First-principles data

[r2SCAN+U] Tl2SrFe3F12 [C2/m]: mean atomic volume = 15.5 Å³ per atom
[r2SCAN+rVV10] KTl2BS3 [P21/m]: shortest B–S bond length = 1.81 Å, shortest Tl–S bond length = 2.99 Å, shortest K–B bond length = 3.19 Å